Relaxed structures from a DFT study of Ta substituting for Ti at the (131) twin boundary in C54 TiSi2

They can include metastable forms and reference structures, such as a clean host or a free molecule. Learned potentials proposed many of the starting structures, and made any amorphous part.

A bicrystal and its third vector (Si96TaTi47), relaxed in r2SCAN:
144
Lattice="6.2638 7.4844 -0.0012 -3.5063 7.4844 -0.0012 -0.0002 -0.0044 27.4801" pbc="T T T"
Ti 1.404 2.967 0.411
Si 0.342 5.362 0.403
Si -0.898 8.064 0.446
Si 3.987 8.064 0.447
Ti 2.782 10.451 0.411
Si 1.72 12.846 0.401
Si 0.212 0.779 0.935
Si 1.59 8.264 0.936
Ti -2.137 5.875 0.968
Ti 2.748 5.875 0.967
Si -1.055 3.397 1.127
Si 0.324 10.881 1.124
Ti 0.25 6.976 2.63
Ti 5.135 6.976 2.629
Si 1.451 4.505 2.736
Si -0.923 9.435 2.673
Si 3.962 9.435 2.673
Si 2.83 11.989 2.736
Ti 0.148 2.378 3.241
Si -0.999 4.833 3.236
Si 3.886 4.833 3.234
Ti 1.527 9.863 3.239
Si -2.197 7.371 3.303
Si 2.688 7.371 3.301
Ti 2.599 3.519 4.993
Si 1.422 5.992 4.972
Si 0.268 8.522 5.017
Si 5.154 8.522 5.02
Ti 3.978 11.003 4.995
Si 2.801 13.478 4.973
Ti -1.023 6.384 5.546
Ti 3.862 6.383 5.542
Si -2.178 8.856 5.514
Si 2.707 8.855 5.512
Si 0.157 3.903 5.579
Si 1.536 11.387 5.574
Si -1.119 2.5 7.222
Si 0.257 9.984 7.218
Si -2.287 5.041 7.305
Si 2.597 5.04 7.302
Ti -3.449 7.513 7.273
Ti 1.435 7.512 7.271
Ti 1.32 2.9 7.844
Si 0.15 5.384 7.813
Ti 2.699 10.385 7.838
Si 1.528 12.867 7.805
Si -1.008 7.907 7.875
Si 3.876 7.905 7.871
Ti -1.121 4.028 9.538
Si -2.279 6.51 9.537
Si 2.601 6.508 9.53
Ti 0.254 11.512 9.534
Si 0.032 1.544 9.569
Si 1.408 9.022 9.553
Si 1.322 4.418 10.138
Si -1.043 9.382 10.074
Si 3.845 9.386 10.062
Si 2.702 11.903 10.127
Ti 0.155 6.889 10.175
Ti 5.039 6.89 10.158
Si 0.054 3.108 11.848
Si 1.43 10.577 11.815
Ti -2.236 8.059 11.924
Ti 2.651 8.064 11.897
Si -1.13 5.596 11.987
Si 3.745 5.604 11.953
Si 0.219 8.53 12.22
Si 5.102 8.536 12.198
Si 1.343 5.806 12.32
Si 2.72 13.29 12.272
Ti 2.481 3.426 12.399
Ti 3.848 10.91 12.394
Si 1.039 2.121 14.142
Si 2.416 9.558 14.138
Ta 1.357 12.003 14.14
Ti -0.024 4.515 14.15
Si -1.228 6.899 14.19
Si 3.631 6.923 14.181
Si 2.551 14.235 14.639
Si 1.165 6.694 14.698
Ti 0.007 9.087 14.724
Ti 4.895 9.094 14.708
Si 2.416 4.07 14.885
Si 3.829 11.534 14.879
Si -1.207 5.528 16.417
Si 3.675 5.534 16.433
Ti -2.377 7.985 16.375
Ti 2.504 7.985 16.383
Si -0.069 2.968 16.487
Si 1.311 10.444 16.495
Ti 1.228 5.099 16.989
Si 4.955 7.594 17.042
Si -1.132 10.128 16.981
Si 3.76 10.128 16.983
Ti 2.608 12.582 16.982
Si 0.066 7.588 17.051
Si -0.043 1.484 18.721
Ti -1.219 3.957 18.741
Si 1.334 8.967 18.725
Ti 0.161 11.445 18.736
Si -2.397 6.438 18.766
Si 2.487 6.439 18.772
Si 1.223 3.575 19.325
Si 0.049 6.105 19.264
Si 4.936 6.107 19.261
Ti -1.106 8.577 19.291
Ti 3.78 8.577 19.289
Si 2.602 11.059 19.326
Si 2.5 4.978 20.967
Ti 1.322 7.449 21.021
Ti 6.208 7.449 21.018
Si 0.16 9.922 21.049
Si 3.879 12.463 20.965
Si 5.044 9.921 21.051
Si 1.227 2.093 21.557
Ti 0.059 4.577 21.589
Si -1.118 7.057 21.626
Si 3.767 7.057 21.624
Si 2.606 9.578 21.557
Ti 1.439 12.062 21.587
Ti 2.501 3.448 23.281
Si 1.349 5.935 23.313
Si 0.154 8.452 23.286
Si 5.039 8.452 23.287
Ti 3.879 10.933 23.281
Si 2.727 13.42 23.312
Si -1.085 5.577 23.816
Si 3.8 5.577 23.815
Si 0.055 3.06 23.88
Ti -2.282 8.073 23.909
Ti 2.603 8.073 23.911
Si 1.434 10.543 23.878
Si 1.326 4.366 25.588
Si 2.705 11.85 25.588
Ti 0.105 6.9 25.664
Ti 4.99 6.899 25.663
Si -0.996 9.361 25.722
Si 3.889 9.361 25.723
Si -2.348 6.423 25.948
Si 2.537 6.423 25.947
Si 0.037 1.674 26.056
Ti -1.098 4.05 26.139
Si 1.416 9.158 26.053
Ti 0.281 11.535 26.136

A bicrystal and its third vector (Si48TaTi23), relaxed in r2SCAN:
72
Lattice="4.885 0 -0.0006 1.3787 7.4844 -0.0031 -0.0032 -0.0109 27.5074" pbc="T T T"
Si 2.607 0.583 0.448
Ti 1.403 2.968 0.41
Si 5.227 5.363 0.402
Si 0.211 0.783 0.935
Ti 2.749 5.877 0.967
Si 3.83 3.397 1.123
Ti 5.136 6.978 2.63
Si 2.583 1.953 2.673
Si 1.451 4.507 2.735
Ti 5.032 2.38 3.241
Si 3.886 4.834 3.236
Si 2.688 7.371 3.301
Si 3.776 1.036 5.018
Ti 2.6 3.519 4.996
Si 1.423 5.994 4.974
Si 1.328 1.372 5.516
Ti 3.863 6.384 5.546
Si 5.043 3.903 5.579
Si 3.767 2.502 7.224
Ti 0.06 0.029 7.275
Si 2.599 5.039 7.305
Ti 1.322 2.9 7.844
Si 5.036 5.383 7.813
Si 2.501 0.422 7.875
Ti 3.764 4.027 9.542
Si 2.606 6.509 9.533
Si 4.919 1.538 9.56
Si 2.469 1.899 10.075
Si 1.325 4.417 10.137
Ti 5.042 6.89 10.174
Si 4.94 3.088 11.825
Ti 1.274 0.574 11.91
Si 3.748 5.595 11.966
Si 3.727 1.042 12.228
Si 1.342 5.806 12.293
Ti 2.477 3.421 12.408
Si 1.035 2.064 14.151
Ta 4.863 4.51 14.151
Si 3.629 6.913 14.196
Ti 3.509 1.597 14.742
Si 6.051 6.731 14.684
Si 2.43 4.024 14.913
Ti 1.122 0.486 16.408
Si 3.669 5.521 16.448
Si 4.818 2.942 16.52
Si 2.375 2.628 17.007
Ti 1.226 5.085 17.009
Si 3.568 0.095 17.069
Si 4.835 1.47 18.751
Ti 3.663 3.947 18.759
Si 2.482 6.427 18.792
Ti 2.395 1.08 19.316
Si 4.93 6.093 19.288
Si 1.219 3.564 19.353
Si 2.494 4.966 20.992
Ti 6.2 7.437 21.044
Si 3.658 2.427 21.075
Si 1.219 2.081 21.583
Ti 4.939 4.566 21.613
Si 3.759 7.046 21.65
Si 3.652 0.956 23.315
Ti 2.492 3.436 23.308
Si 1.34 5.923 23.339
Si 3.792 5.565 23.841
Ti 1.216 0.577 23.937
Si 4.932 3.049 23.905
Si 1.318 4.355 25.614
Si 2.502 1.867 25.748
Ti 4.983 6.889 25.689
Si 2.529 6.412 25.975
Si 4.914 1.663 26.082
Ti 3.778 4.041 26.164
